Q: What does optB88-vdW//rev-vdW-DF2 give for Ni(iPr-dad)2 adsorbed on Ni/Si-terminated NiSi(111) precovered with 7.8 Ni per nm² (1.54 nm² cell, iPr-dad: 1,4-diisopropyl-1,4-diazabutadiene) (remark: the same calculation in rev-vdW-DF2 missed its lab check on clean surfaces)?
A: The adsorption energy ΔE_ads (exothermic negative) is -3.08 eV.

Q: What does a mean-field microkinetic model on r2SCAN+rVV10//rev-vdW-DF2 (worse than guessing on published processes) give for thermal atomic layer deposition of Co on Co(0001) using bis(ethylcyclopentadienyl)cobalt, then O2, then CH3OH (doses: 10 Pa for 2 s then 100 Pa for 10 s then 100 Pa for 10 s, with 5 s purges) (remark: this model missed its lab check; the model has no sink for the precursor's carbon, so any that stays limits growth; saturation is unsure, as dense layers rebuild the surface; no growth of Co, with solid Co3O4 favoured; that may be false, as this functional puts deposition too far uphill)?
A: The net Co growth per cycle at 100 °C is 0.00 atoms/nm².